First-principles data

zinc-blende gallium monoarsenide (#216), S-N pair (S(As)–N(As)), charge 0, spin 1/2, about Cs symmetry, nucleus: As with 4 Ga at 2.44 to 2.55 Å, 2.55 Å from the atom with the most spin, mean of 2 alike / PBEsol on HSE06 geometries (remark: this charge is never the stable one; probably depends on the cell's size) / ⁷⁵As nuclear quadrupole coupling constant: 32.4 MHz / ∫(ρ↑ − ρ↓) dV over the atom's Voronoi cell: 0.040 electrons